Calculated properties

Crystal; System; Theory; Remark; Shortest distance from the molecule's H to the surface's N [Å]; Shortest distance from the molecule's O to the surface's H [Å]; Largest relative O–H bond length change (elongation) in the adsorbed molecule [%]; net Bader charge on the adsorbed molecule [e]
amorphous Si3N4 with 4.3 NH2 and 4.3 NH per nm²; CF3COOH adsorbed, 1.16 nm² cell; r²SCAN+rVV10; "one patch of a glass that a learned potential made; the slab has a lower form"; 1.73; 2.28; 6; -0.11